Formula	System	Method	Remark	Result
H_i in low-density a-InGaZnO4 (ρ = 5.53 g/cm³)	structure 7, 168 atoms per cell	HSE06 + transition-state theory with r2SCAN prefactors	a learned potential made the glass; the activation energy is too high, to judge by measurements	activation energy of the defect's diffusivity (charge +1, 100 to 400 °C) 1.16 eV; log10 of the diffusivity's Arrhenius prefactor in cm²/s (charge +1, 100 to 400 °C) -1.3
ZrO2:Y (Pca2₁, 6.25% cation-site substitution, 1.56% of O sites vacant for charge balance)	coherent with the (001) plane of the polar phase at -2% biaxial strain, in its own most stable orientation, one SQS supercell (Zr30Y2O63)	HSE06 on r2SCAN+rVV10 geometries	not checked against measurements	highest filled level relative to the polar Pca21 film's (aligned at the anions) -0.07 eV; lowest empty level relative to the polar Pca21 film's (aligned at the anions) -0.05 eV